Calculated properties

We ran PET-OMat-S (machine-learned potential) on aluminum-site lead in Cu9GaAl2 (P4/mmm, No. 123) (1 of 8 replaced) and found that its energy of substitution is 2.17 eV.

When MgAu4CuAl2 (R-3m) is calculated with PET-OMAD-S (machine-learned potential), the V/N is 15.6 Å³/atom.

When a neutral antimony antisite on the bismuth site in Ca4Bi2Sb (I-42d, No. 122) (simulation box of 28 atoms) is calculated with HISS+SOC, the density of states N(E) averaged over approximately EF ± 0.4 eV is 0.431 states/eV per atom.

We ran PBEsol on As substituting for Ge in Y8CGe3Te4 (R-3m) (1 in 6) and found that its energy of substitution is -1.64 eV.